Simulation summary

crystal; case; theory; remark; result
clean (0001) surface of β-Si₃N₄; "N atom (in C9H24HfN3; bonded to 2 C and Hf, and to Si of the surface; N-C 1.50 to 1.51 Å, N-Hf 2.21 Å, N-surface Si 1.96 Å) of the adsorbed product of the step Hf(NEtMe)4 → Hf(NEtMe)3* + NEtMe*, adsorbate coverage of 0.67 per nm²"; HSE06 ΔSCF on r2SCAN+rVV10 geometries; "its lab check passed, but had no case like this; the surface is metastable, as it has a lower form; the product may have lower forms"; "BE(N 1s) relative to E_vac of the surface prior to adsorption (single-line experimental calibration) 405.94 eV; N 1s core-level shift with respect to the substrate line 3.29 eV"
hydroxylated m-HfO₂(1̄11) slab with 2.3 singly coordinated and 2.3 bridge-bonded OH groups per nm² of surface; "N atom (in C8H21HfN2O; bonded to 2 C and Hf, and to Hf of the surface) of the adsorbed product of the step O-Hf(NEt2)3* + H2O → O-Hf(NEt2)2(OH)* + HNEt2 (earlier: Hf(NEt2)4 binds at O-H and loses NEt2 as HNEt2), adsorbate coverage of 0.76 per nm²"; PBEsol ΔSCF on r2SCAN+rVV10 geometries; "its lab check passed, but had no case like this; the product may have lower forms"; BE(N 1s) relative to E_vac of the surface prior to adsorption (single-line experimental calibration) 403.16 eV